We ran DFT (LDA) on a bilayer of GaSe-type Ga2SSe (S-Ga-Ga-Se from the bottom) on H-MoTe2 midway between AbA BaaB and AbA CbbC stacking (sites lettered from the bottom, anions in capitals, strained to a common lattice) (remark: not checked against measurements) and found that its energy relative to AbA BaaB stacking is 23.52 meV per unit cell, its distance from the top atomic plane of the lower layer to the bottom atomic plane of the upper layer is 3.346 Å and its change in electrostatic potential from the bottom vacuum to the top vacuum is 216.6 mV.